Computed values

| Crystal | System | Theory | Remark | Result |
|---|---|---|---|---|
| OOH(ads) on Ir(111) precovered with cyclopentadienyl (Cp) groups at 1.9 per nm² | cell cross-section 1.61 nm^2 | rev-vdW-DF2 | this method missed its lab check on clean surfaces; an adsorbed state may be short-lived; the layer has a lower arrangement that the search missed | formation energy (against H2O(g) and H2(g)) 2.95 eV |
| OH adsorbed on Mo(321) precovered with 6.3 I per nm² | 1.11 nm² cell | r2SCAN+rVV10//rev-vdW-DF2 | the same calculation in rev-vdW-DF2 missed its lab check on clean surfaces | formation energy (against H2O(g) and H2(g)) -1.36 eV; change in adsorption energy from the clean surface (positive if weaker) 0.62 eV |